Computed values

At the DFT-r2SCAN level, yttrium nickel silicide (YNi₂Si) (Pnma) (remark: metallic, and in good metals electrons carry most of the heat) shows a Pugh ratio (K/G) of 2.34, a vl of 5.79 km/s, a transverse elastic wave velocity vt of 3.02 km/s, an average sound velocity of 3.38 km/s, a Debye temperature (ΘD) of 408 K and a κ_min of 1.1 W/m·K.

At the DFT-r2SCAN level, the La-Ga-Al compound La₂Ga₇Al (P4̄m2) (remark: metallic, and in good metals electrons carry most of the heat) shows a Pugh ratio (K/G) of 2.82, a vl of 4.09 km/s, a transverse elastic wave velocity vt of 2.00 km/s, an average sound velocity of 2.25 km/s, a Debye temperature (ΘD) of 245 K and a κ_min of 0.60 W/m·K.

At the DFT-r2SCAN level, the Ba-Au-Al-Sn compound BaAuAl₂Sn (I4mm) (remark: metallic, and in good metals electrons carry most of the heat) shows a Pugh ratio (K/G) of 1.83, a vl of 3.93 km/s, a transverse elastic wave velocity vt of 2.21 km/s, an average sound velocity of 2.46 km/s, a Debye temperature (ΘD) of 252 K and a κ_min of 0.55 W/m·K.

At the r²SCAN+rVV10 level, C12H10N4O2 (P21/c) shows a Pugh ratio (K/G) of 2.12, a vl of 4.11 km/s, a transverse elastic wave velocity vt of 2.21 km/s, an average sound velocity of 2.47 km/s, a Debye temperature (ΘD) of 356 K and a κ_min of 1.1 W/m·K.

At the DFT-r2SCAN level, the Mg-Pt-Cu-Zn compound Mg₃Pt₃CuZn₂ (P6̄2m) (remark: metallic, and in good metals electrons carry most of the heat) shows a Pugh ratio (K/G) of 2.50, a vl of 4.43 km/s, a transverse elastic wave velocity vt of 2.26 km/s, an average sound velocity of 2.54 km/s, a Debye temperature (ΘD) of 308 K and a κ_min of 0.83 W/m·K.

At the DFT-r2SCAN level, cadmium beryllium selenide (CdBeSe₂) (I4̄2d) shows a Pugh ratio (K/G) of 2.15, a vl of 4.45 km/s, a transverse elastic wave velocity vt of 2.39 km/s, an average sound velocity of 2.66 km/s, a Debye temperature (ΘD) of 282 K and a κ_min of 0.65 W/m·K.

At the DFT-r2SCAN level, wurtzite BeSe shows a Pugh ratio (K/G) of 1.41, a vl of 6.03 km/s, a transverse elastic wave velocity vt of 3.64 km/s, an average sound velocity of 4.02 km/s, a Debye temperature (ΘD) of 464 K and a κ_min of 1.1 W/m·K.

According to DFT-r2SCAN, LiMgPdSn-type MnFeCoSi (remark: metallic, and in good metals electrons carry most of the heat) has a Pugh ratio (K/G) of 1.80, a vl of 7.37 km/s, a transverse elastic wave velocity vt of 4.17 km/s, an average sound velocity of 4.63 km/s, a Debye temperature (ΘD) of 625 K and a κ_min of 1.8 W/m·K.